| formula | case | functional | remark | thermochemical threshold energy at 0 K [eV] |
|---|---|---|---|---|
| formation of the CoCl⁺/NH2⁻ ion pair in electron collisions with free CoCl(NH2) molecules | - | ωB97M-V//ωB97X-D3(BJ) | not checked against measurements | 11.35 |
| the gas-phase dissociative ionization e⁻ + SnMe3(OAc) → SnMe2(OAc) + CH3⁺ + 2 e⁻ | - | ωB97M-V//ωB97X-D3(BJ) | not checked against measurements | 12.72 |
| the gas-phase ion-pair formation e⁻ + AlH2(OMe) → AlH(OMe)⁺ + H⁻ + e⁻ | - | PBE0-D3(BJ)//ωB97X-D3(BJ) | not checked against measurements | 9.74 |
| gas-phase dissociative ionization e⁻ + BMe2(iPr) → BMe(iPr)⁺ + CH3 + 2 e⁻ | - | ωB97M-V//ωB97X-D3(BJ) | not checked against measurements | 10.20 |
| gas-phase ion-pair formation e⁻ + F2 → F⁺ + F⁻ + e⁻ | parent molecule: fluorine | PBE0-D3(BJ)//ωB97X-D3(BJ) | not checked against measurements | 15.65 |
| electron-induced heterolytic cleavage of gas-phase AuO into the Au cation and the O anion | - | ωB97M-V//ωB97X-D3(BJ) | not checked against measurements; unsure, as CCSD(T) disagrees; includes a large, rough spin-orbit shift | 9.59 |
| gas-phase dissociative ionization e⁻ + IrCp(CNMe) → IrCp⁺ + CNMe + 2 e⁻ | CNMe: methyl isocyanide | ωB97M-V//ωB97X-D3(BJ) | not checked against measurements; a ground state's spin is unsure | 9.18 |
| the gas-phase dissociative ionization e⁻ + ZrCl2(OMe)2 → ZrCl(OMe)2⁺ + Cl + 2 e⁻ | - | B2GP-PLYP-D3(BJ)//ωB97X-D3(BJ) | not checked against measurements | 11.55 |
| the gas-phase dissociative ionization e⁻ + InH(NEt2) → InH⁺ + NEt2 + 2 e⁻ | - | r2SCAN-D4//ωB97X-D3(BJ) | not checked against measurements | 8.96 |
| gas-phase dissociative ionization e⁻ + Ni(CO)2(CNMe) → Ni(CO)(CNMe) + CO⁺ + 2 e⁻ | CNMe: methyl isocyanide | ωB97M-V//ωB97X-D3(BJ) | not checked against measurements | 15.45 |
| gas-phase dissociative electron attachment e⁻ + SnMe3I → SnMe3⁻ + I | - | PBE0-D3(BJ)//ωB97X-D3(BJ) | not checked against measurements | 1.61 |
| BO⁻ formation from gaseous BOBr by electron-induced ion-pair dissociation with loss of Br⁺ | - | PBE0-D3(BJ)//ωB97X-D3(BJ) | not checked against measurements | 13.75 |
| gas-phase dissociative ionization e⁻ + AlCl(OSiMe3) → AlCl⁺ + OSiMe3 + 2 e⁻ | - | PBE0-D3(BJ)//ωB97X-D3(BJ) | not checked against measurements | 12.78 |
| the gas-phase dissociative ionization e⁻ + SnCl4(PH3) → SnCl4⁺ + PH3 + 2 e⁻ | - | r2SCAN-D4//ωB97X-D3(BJ) | not checked against measurements | 11.14 |
| electron-impact fragmentation of TeHF gas into the cation TeH⁺ and the atomic anion F⁻ | - | r2SCAN-D4//ωB97X-D3(BJ) | not checked against measurements | 9.13 |
| the gas-phase ion-pair formation e⁻ + RhOBr2 → RhBr2⁺ + O⁻ + e⁻ | - | B2GP-PLYP-D3(BJ)//ωB97X-D3(BJ) | not checked against measurements; a ground state's spin is unsure; spin-contaminated | 12.33 |